Calculated properties

Within vdW-DF2, La2OIBr in C2/m is found to have a density of electronic states g(E) within roughly 0.2 eV on either side of the Fermi level of 0.942 states/eV per atom.

Fe4Ni3 in I4/mmm, No. 139 (-3.6% [001] uniaxial strain, lateral dimensions fixed) was studied in PBEsol, where its largest atomic spin magnetic moment equals 2.321 μ_B, its E(ε) − E(0) equals 15.63 meV atom⁻¹ and its longitudinal stress in uniaxial tension (+) or compression (−) equals -12.64 GPa.

Within rMS-RPBEl, rosiaite (lead metaantimonate) is found to have a CBM effective mass of 0.39 m_e.

Within PET-OMAD-S+D3(BJ) (machine-learned potential), LiCuGa2Se2S2 in C2, No. 5 is found to have a Hill shear modulus of 24.73 GPa, a Hill-averaged Young's modulus of 65.53 GPa, a ν_H of 0.325, a polycrystalline longitudinal elastic wave velocity v_l of 4.568 km s⁻¹, a transverse wave speed c_T in a polycrystalline solid of 2.326 km s⁻¹ and a Debye temperature Θ_D from the average sound velocity of 287.7 K.

Within LDA, CH3F2NOS in P-1, No. 2 is found to have a computed band gap of 5.23 eV.

Within rev-vdW-DF2, an atomically thin sheet of arsenic triselenide (As2Se3) (both in-plane lattice constants changed by +1.2%) is found to have an E_vac − E_VBM of 5.34 eV.

ordered PtSe1.2Te0.8 in P-3m1, No. 164 was studied in r2SCAN, where its density of electronic states g(E) within roughly 0.4 eV on either side of the Fermi level equals 0.335 states/eV per atom.

NbCo4Pt in F-43m, No. 216 ((001) plane strained biaxially by +3%, remaining dimensions unchanged) was studied in LDA, where its magnetization M equals 0.72 μ_B/atom.

Within PBEsol+DMFT, NiCoAl2 in P4/mmm, No. 123 is found to have a maximum PM-phase persistent d-shell moment of 0.302 μ_B, a highest instantaneous on-site magnetic moment of the d electrons of 1.341 μ_B and a QP mass enhancement of 1.464.

Within RPA@r2SCAN, Ge3Sn4 in P-3m1, No. 164 is found to have a heat of formation of 0.25 eV/atom.

MgCoGa in P4/nmm was studied in RPA@r2SCAN (remark: doubtful: it includes the strain energy of another functional's geometry), where its heat of formation equals -0.15 eV/atom.

MgPb4SSe4 in I4/m, No. 87 ((001)-plane biaxial strain: -0.5%) was studied in PBEsol, where its m_h* (harmonic average over directions) equals 0.174 m_e, its E(ε) − E(0) equals 0.721 meV atom⁻¹ and its average in-plane normal stress (+ tensile, − compressive) equals -0.773 GPa.